Calculated properties

Q: What does r2SCAN0 give for ordered Ba0.5Sr0.5HfO3 in P4/mmm (ordered P4/mmm structure with 67% unlike-atom pairs) (remark: doubtful: it includes the strain energy of another functional's geometry)?
A: The energy relative to the P4/mmm order with 33% unlike pairs is 2.448 meV/atom.